RPBE//r2SCAN+rVV10 predicts that the reaction O-TaCl4* + AlEt3 → O-TaEtCl3* + AlEt2Cl (ligand swap with a co-reactant; following O-H* + TaCl5 → O-TaCl4* + HCl; the grafted Ta is bonded to one O and one OH of the surface) on α-cristobalite SiO2(101) with 4.9 single silanols per nm² (1.63 nm² cell) (remark: not checked against measurements; a lower path may exist) has a ΔE‡ (from the adsorbed state) of 0.06 eV, a relative energy of the transition state (zero = separated reactants) of 0.18 eV, an activation energy of the reverse reaction starting from the adsorbed products of 0.65 eV and a ΔE‡_overall, largest rise from any state to a subsequent one, desorption step included of 0.18 eV.